Calculated properties

Within PBEsol+D3, a neutral zinc monovacancy (site 8 of 8) in trigonal zinc sulphide (space group P3m1) (supercell of 48 atoms) (remark: doubtful: the moment doesn't fit the electron count, so bands are partly filled on this k-mesh) is found to have a total spin magnetic moment of the cell of 0.901 Bohr magnetons and a maximum atom-resolved spin moment of 0.186 Bohr magnetons.
Within PBE, a neutral hydrogen interstitial in A-type yttria (supercell of 30 atoms) is found to have a total spin magnetic moment of the cell of 1.003 Bohr magnetons and a maximum atom-resolved spin moment of 0.189 Bohr magnetons.
A neutral bismuth monovacancy in rhombohedral bismuth sodium titanate (space group R3) (supercell of 40 atoms) was studied in r²SCAN+D3(BJ), where its total spin magnetic moment of the cell equals 1 Bohr magnetons and its maximum atom-resolved spin moment equals 0.198 Bohr magnetons.
Within r2SCAN, Fe substituting for Si in SiGe (space group P-6m2) (1 in 18) is found to have a total spin magnetic moment of the cell of 4 Bohr magnetons and a maximum atom-resolved spin moment of 3.113 Bohr magnetons.
Within LDA, a bismuth-on-selenium substitution (site 3 of 3) in trigonal ordered MoSe1.5Te0.5 (space group P3m1) (biaxial ε∥ = -1.5% on (0001), doping level 1/12) (remark: doubtful) is found to have a total spin magnetic moment of the cell of 0.282 Bohr magnetons and a maximum atom-resolved spin moment of 0.048 Bohr magnetons.
A neutral indium interstitial in rhombohedral Sc2YInO6 (space group R3) (supercell of 40 atoms) was studied in PBEsol, where its total spin magnetic moment of the cell equals 1 Bohr magnetons and its maximum atom-resolved spin moment equals 0.073 Bohr magnetons.
Substitutional nitrogen in diamond cubic silicon (1 of 54 replaced) was studied in AM05 (remark: doubtful), where its total spin magnetic moment of the cell equals 0.230 Bohr magnetons and its maximum atom-resolved spin moment equals 0.022 Bohr magnetons.
Neutral zirconium on the iron site in cubic ZrNbFe4 (space group F-43m) (supercell of 24 atoms) was studied in PBE (remark: doubtful), where its total spin magnetic moment of the cell equals 19.61 Bohr magnetons.